Calculated properties

At the DFT (r2SCAN) level, Cl incorporated on the P sublattice (ClP) in zincblende GaP (F-43m) (total spin moment of 1 μB in the +1 charge state and 0 μB in the 0 charge state) (remark: one charge is never the lowest (negative U); from an extrapolated curve; such values missed their lab check) shows a Franck–Condon relaxation energy in charge state +1 after a vertical transition from charge state 0 of 1.36 eV.
At the r2SCAN-D4/SMD//B3LYP-D4 with no outer waters level, the aqueous equilibrium [Ce(C2H5NO2)(OH)(H2O)5]³⁺ + C2H4NO2⁻ ⇌ [Ce(C2H5NO2)2(OH)2(H2O)4]²⁺ (ligand, in any protonation state: glycinate) (remark: the same calculation in ωB97M-V/SMD missed its lab check; the method's mean absolute error on like measurements is 10.1 log units) shows a base-10 logarithm of the binding constant K at 25 °C of 15.4.
According to RPBE ΔSCF on r2SCAN+rVV10 geometries, an N atom (bonded to 2 C and Zr) of intact adsorbed Zr(NEtMe)4 on distorted, bare (100) slab of cubic TaN (coverage = 0.65/nm2) (remark: its lab check passed, but had no case like this; the thin slab distorts; the surface is metastable, as it has a lower form; the slab is probably too thin, so it may be 0.4 eV off; the hole is probably overscreened in this small cell; a charge-transfer final state, so the main line may lie higher) has a N 1s core-level binding energy (CLBE, Fermi-level reference, aligned to one measured peak) of 398.72 eV and a XPS chemical shift of N 1s from the substrate component of 0.27 eV.
At the r2SCAN+rVV10 level, the reaction O-H* + O-TaCl4* → (O)2TaCl3* + HCl (later ligand exchange; following O-H* + TaCl5 → O-TaCl4* + HCl; the grafted Ta is bonded to one O of the surface; one surface proton has also moved) on a-Ta2O5 surface, OH coverage 4.7 nm⁻² (1.27 nm² slab cell) (remark: one patch of a glass that a learned potential made) shows a ZPE correction to the barrier of -0.13 eV.